According to DFT-PBEsol, ordered InSe0.75S0.25 in Pm, monoclinic has a calculated density of 6.055 g/cc, a ⟨dNN⟩ of 2.607 Å, a lattice parameter a of 4.467 Å, a unit-cell parameter b of 4.083 Å, a c of 10.95 Å and a β angle of the conventional unit cell of 90.41 degrees.
According to PBE+D3(BJ), HfZrV2S8 in C2/m has a calculated density of 4.624 g/cc, a ⟨dNN⟩ of 2.412 Å, a lattice parameter a of 11.14 Å, a unit-cell parameter b of 6.826 Å, a c of 8.122 Å and a β angle of the conventional unit cell of 133.1 degrees.